{"compound": "CsN3O4", "space_group": "Pca21", "method": "r²SCAN + SOC", "VB spin splitting [meV]": 0.00, "spin splitting of the conduction band [meV]": 0.00}
{"compound": "HoFe2Ge2", "space_group": "I4/mmm", "method": "DFT (r2SCAN)", "optical reflectivity R at 450 nm [%]": 41, "optical reflectivity R at 550 nm [%]": 46, "optical reflectivity R at 633 nm [%]": 52, "optical reflectivity R at 650 nm [%]": 52}